First-principles data

* Ir(111), with a quarter layer of O in fcc hollows (2×2), Cl atom (bonded to Ti, and to Ir of the surface; one of 2 alike) of intact adsorbed TiCl4, coverage 0.98 per nm²: RPBE ΔSCF on r²SCAN+rVV10 geometries (remark: not checked against measurements) core-level Cl 2p3/2 binding-energy shift (relative to Cl bonded to Ti in gaseous TiCl4, after adding the adsorbate-free surface's work function) -2.30 eV
* hydroxylated α-cristobalite SiO₂(101) (single silanols, 4.9 OH/nm²), Cl atom (in Cl2HMoO2; bonded to Mo; accepting an H bond from O; one of 2 alike) of the adsorbed product of the step O-MoOCl3* + H2O → O-MoOCl2(OH)* + HCl (earlier: MoOCl4 binds at O-H and loses Cl as HCl), coverage 0.61 per nm²: PBEsol ΔSCF on r²SCAN+rVV10 geometries (remark: not checked against measurements; the product may have lower forms) core-level Cl 2p3/2 binding-energy shift (relative to Cl bonded to Mo in gaseous MoOCl4) -1.37 eV
* Ru(0001) surface with a 1/4 ML p(2×2) oxygen adlayer in hcp hollow sites, Cl atom (bonded to 3 Ru of the surface) of reacted BCl3 (split into BCl2 (on O and Ru) and Cl (on Ru)), coverage 0.99 per nm²: RPBE ΔSCF on r²SCAN+rVV10 geometries (remark: not checked against measurements; other products may be lower) core-level Cl 2p3/2 binding-energy shift (relative to Cl bonded to B in gaseous BCl3, after adding the adsorbate-free surface's work function) -2.92 eV
* clean (0001)-oriented α-Al₂O₃ surface, Cl atom (bonded to Al of the surface; Cl-surface Al 2.12 Å) of the adsorbed product of the step HfCl3* → HfCl2* + Cl* (earlier: HfCl4 dissociates at its bond to Cl), coverage 0.73 per nm²: PBEsol ΔSCF on r²SCAN+rVV10 geometries (remark: not checked against measurements; the product may have lower forms) core-level Cl 2p3/2 binding-energy shift (relative to Cl bonded to Hf in gaseous HfCl4) -3.27 eV
* hydroxylated m-HfO₂(1̄11) slab with 2.3 singly coordinated and 2.3 bridge-bonded OH groups per nm² of surface, Cl atom (bonded to Al) of intact adsorbed AlCl3, coverage 0.76 per nm²: PBEsol ΔSCF on r²SCAN+rVV10 geometries (remark: not checked against measurements) core-level Cl 2p3/2 binding-energy shift (relative to Cl bonded to Al in gaseous AlCl3) -3.45 eV
* Si(100)-p(2×2) (clean, buckled dimers), Cl atom (bonded to Si of the surface; 1.7 Å above the adsorbate-free surface's top heavy atom; one of 2 alike) of reacted InCl3 (split into In (on Si) and 3 × Cl (on Si)), coverage 0.85 per nm²: PBEsol ΔSCF on r²SCAN+rVV10 geometries (remark: not checked against measurements; other products may be lower) core-level Cl 2p3/2 binding-energy shift (relative to Cl bonded to In in gaseous InCl3) -1.96 eV
* half-monolayer (2×1) phase of O in triply coordinated sites on Mo(110), Cl atom (bonded to 3 Mo of the surface) of reacted SiH2Cl2 (split into ClH2Si (on O) and Cl (on Mo)), coverage 0.89 per nm²: r²SCAN ΔSCF on r²SCAN+rVV10 geometries (remark: not checked against measurements; other products may be lower) core-level Cl 2p3/2 binding-energy shift (relative to Cl bonded to Si in gaseous SiH2Cl2, after adding the adsorbate-free surface's work function) -2.28 eV, initial-state part of the Cl 2p3/2 shift (relative to Cl bonded to Si in gaseous SiH2Cl2, after adding the adsorbate-free surface's work function) 1.02 eV, final-state (screening) part of the Cl 2p3/2 shift (relative to Cl bonded to Si in gaseous SiH2Cl2, after adding the adsorbate-free surface's work function) -3.30 eV